Q: What does DFT-LDA give for Sc2CI2 (space group R-3m) (started as C2/m) (remark: doubtful: it includes the strain energy of another functional's geometry)?
A: The energy relative to the P-3m1 structure is 0.52 meV/atom.

Task: estimate the GGA-PBEsol result for monoclinic SrMgO4 (space group C2).
Answer: hole mass (harmonic mean over directions) 1.775 m_e, shear modulus (Hill average) 38.95 GPa, Young's modulus (Hill average) 103.7 GPa, Poisson's ratio (Hill average) 0.331 and longitudinal speed of sound in a polycrystal 6.194 km/s

Q: What does PET-OMat-S (machine-learned potential) give for tetragonal PtAl4Ge (space group P4/mmm)?
A: The formation energy is -0.46 eV per atom.

Task: estimate the DFT-LDA result for rock-salt chromium monocarbide (-3% biaxial strain in the (001) plane, other dimensions held).
Answer: magnetic moment 0.00 μB per atom